Simulation summary

We ran r²SCAN+rVV10 on As1 Cd1 Sb1 Sn1 (space group I212121) and found that its L* value is 67, its a* is 3, its CIELAB b* is -2 and its CIE 1976 a,b chroma is 4.